compound, symmetry, theory, energy of mixing from AgHg2GaS2Se2 and AgZn2GaS2Se2 in the Cm structure [meV/atom]
AgGaHgS2Se2Zn, "Cm, monoclinic", HSE06, 4.689